Computed values

We ran DFT (r2SCAN) on Ge4NiRh3 in Pm and found that its Ni–Ge nearest-neighbor distance is 2.42 Å and its Rh–Ge nearest-neighbor distance is 2.43 Å.